## tetragonal Al4GaSb5 (I-4)
HSE06 results
calculated lowest direct bandgap: 2.01 eV
observed: Al0.8Ga0.2Sb (alloy, F-43m): band gap = 1.49 eV (300 K, cast ingot, p-type 8.6e17 to 2.8e18 cm-3, optical)

## KNi4P2 (R-3m)
Meep, on r2SCAN results
polarization extinction ratio (PER) of the wire grid at 365 nm: 16.4 dB
transmission of the wire grid at 365 nm: 63 %

## cubic CCd2Th3 (P4132), (211) surface plane
r2SCAN results
γ_surf: 1.11 J/m^2

## triclinic CuF6Ge (P-1)
Boltzmann equation in r2SCAN results
Wigner coherence term as a fraction of the total lattice thermal conductivity at 300 K (r2SCAN, Boltzmann transport): 7.16 %
average relative linewidth ⟨Γ/ω⟩ at 300 K from the r2SCAN phonon Boltzmann equation: 2.86 %